Computed values

Formula & Symmetry & Functional & Remark & Magnetic moment [Bohr magnetons per atom] \\
\hline
PrCoB & P4/nmm & r2SCAN+rVV10 & 4f moments left out; the magnetic order is undecided & 0.10 \\
Cd2Tl5 & I4/mmm & r2SCAN+rVV10 & - & 0.00 \\
ZnTa2N4 & Fd-3m & r2SCAN meta-GGA & - & 0.00 \\
Ba3PtGa2 & Pnma & r2SCAN meta-GGA & - & 0.00 \\
Y6FeSb2 & P-62m & r2SCAN+rVV10 & - & 0.06 \\
TlV4O8 & Cm & HSE06 hybrid DFT & - & 0.38 \\
AlC3NS2Cl5 & P-1 & r2SCAN+rVV10 & - & 0.00 \\
Ru2Pt & R-3m & r2SCAN meta-GGA & - & 0.00 \\
K16Bi7GaCl40 & Cm & HSEsol & - & 0.00 \\
Sr7Al16GeSi16O64 & P1 & r2SCAN meta-GGA & - & 0.00 \\
BaO2·8H2O & C2/c & r2SCAN meta-GGA & - & 0.00 \\
Sr2Ca(PO4)2 & R-3m & r2SCAN meta-GGA & - & 0.00 \\
CaB4O6F2 & P-1 & r2SCAN meta-GGA & - & 0.00 \\
LaCoSn2 & P4/nmm & r2SCAN+rVV10 & - & 0.00 \\
Tl2TiO3 & Pnma & HSE06 hybrid DFT & - & 0.00 \\
Zr5Sn3C & P6_3/mcm & r2SCAN meta-GGA & - & 0.00 \\
W4Ni2C & Fd-3m & r2SCAN meta-GGA & - & 0.00 \\
In31GaN32 & Pm-3m & r2SCANh & - & 0.00 \\
TlAcO3 & P21/m & r2SCAN meta-GGA & - & 0.00 \\
spinel HgAl2S4 & - & r2SCAN meta-GGA & - & 0.00 \\
Ti3P & Cmcm & r2SCAN meta-GGA & - & 0.00 \\
Y15WAu16 & Fm-3m & r2SCAN meta-GGA & - & 0.08 \\
Th2(CN2)N2 & P-3m1 & r2SCAN meta-GGA & - & 0.00 \\
Y16Zr15SiO56 & R-3m & r2SCAN meta-GGA & - & 0.00 \\
MgAlSiN3 & P21 & HSE06+D3 & - & 0.00 \\
USbAs & P4/nmm & r2SCAN+rVV10 & - & 0.00 \\
Ta3Tc & P4/mmm & r2SCAN meta-GGA & - & 0.00 \\
Ag2MnGeTe4 & I-42m & r2SCAN meta-GGA & - & 0.00 \\
Zr4FeZn3 & Im-3m & r2SCAN meta-GGA & - & 0.00 \\
La3IrGe2 & Pnma & r2SCAN meta-GGA & - & 0.00 \\
Ti6CN2 & P42/mnm & r2SCAN meta-GGA & - & 0.00 \\
Sr6Co4O13 & Cmmm & r2SCAN meta-GGA & - & 0.00 \\